{"compound": "2H-MoS2", "space_group": "P63/mmc", "system": "F on S's site next to interstitial H, 2H polytype, at the measured lattice, charge 0, atom: Mo with 1 H at 1.64 Å and 5 S at 2.38 to 2.39 Å, 1.6 Å from the defect", "method": "r2SCAN ΔSCF", "remark": "such values missed their lab check, which had only other elements", "Mo 3d core-level binding energy shift from the defect-free crystal [eV]": -0.51, "Mo 3d BE shift due to initial-state effects, relative to the perfect lattice [eV]": -0.59, "final-state contribution to the Mo 3d core-level shift relative to the perfect crystal [eV]": 0.08}
{"compound": "amorphous Al2O3 between Mo(110) electrodes with 6.2 more O per nm²", "system": "Mo atom (bonded to 1 H at 1.89 Å, 1 O at 2.14 Å and 6 Mo at 2.61 to 3.21 Å; bonded to the added H; in the electrode's outer plane) at interstitial H (1.1 Å outside the electrode's outer plane) in a stack", "method": "PBEsol ΔSCF on r2SCAN geometries", "remark": "atoms' shifts narrowly missed their lab check; one small model of the interface; the stack has a lower, rebuilt form", "Mo 3d BE shift vs. the same atom without the defect [eV]": 0.10, "initial-state Mo 3d binding energy shift relative to the same atom in the defect-free structure [eV]": 0.07, "final-state term of ΔE_B(Mo 3d) relative to the same atom in the defect-free model [eV]": 0.03}